We ran DFT (r2SCAN) on VFeCuB6 [P63/mmc] and found that its density is 5.39 g/cm³, its cohesive energy is 5.70 eV/atom and its states at Fermi level is 0.327 per eV per atom.